DFT results

In the lab, ZnS (cubic, F-43m) shows an electron affinity of 3.9 eV (298 K). At the DFT-LDA level, the (11-20) facet of 15R-zinc sulfide [R3m, #160] (5.7 Å thick film) shows a conduction band minimum below the vacuum level of 3.66 eV. According to GGA-PBEsol, the (0001) facet of PtAu8Ag6 [R-3, #148] (11.6 Å thick film) has a surface formation energy of 1.08 J m⁻². At the PET-OMAD-S (machine-learned potential) level, In incorporated on the Ge sublattice (In_Ge) (site 8 of 9) in Ge9Si7 [Cm, #8] (site fraction 1/18) shows an energy of substitution of 0.71 eV. According to PET-MAD-S 1.6 (machine-learned potential), Nb4VGe3 [I4/mcm, #140] has a Voigt–Reuss–Hill shear modulus of 95.32 GPa, an isotropic Young's modulus in the Voigt–Reuss–Hill (VRH) scheme of 241.4 GPa, an elastic stiffness coefficient c11 of 320.4 GPa, an elastic stiffness coefficient c12 of 112.8 GPa, an elastic stiffness coefficient c13 of 94.52 GPa and an elastic stiffness coefficient c33 of 305.2 GPa. At the BEEF-vdW level, the (100) surface of BaAl2Te4 [P4/nbm] (8.4 Å film) shows a theoretical lowest direct bandgap of 2.173 eV. According to vdW-DF2, a neutral Mg antisite on the Al site (Mg_Al) in Mg2Au4AgAl [R-3m, #166] (32-atom host supercell) has a D(E) averaged from about 0.4 eV below to about 0.4 eV above EF of 0.263 states/eV per atom. According to HSE06 hybrid DFT, Se incorporated on the Te sublattice (Se_Te) (site 6 of 6) in Cd2ZnTe3 [P1, #1] (site fraction 1/12) has a theoretical widest band gap in the vicinity of the Fermi level of 1.532 eV and a theoretical energy separation between the highest filled and lowest empty states of 1.532 eV. At the HSE06 hybrid DFT level, a neutral Co antisite on the Al site (Co_Al) in TiCoNi2Al4 [P4/mmm, #123] (32-atom host supercell) shows a D(E) averaged from about 0.4 eV below to about 0.4 eV above EF of 0.340 states/eV per atom.